- GaMe3 adsorbed on Si(111), with one H on each top Si atom, adsorbed without dissociation, 0.87/nm²: HSE06-D3//r2SCAN+rVV10 (remark: not checked against measurements) adsorption energy E<sub>ads</sub> (negative = exothermic) -0.50 eV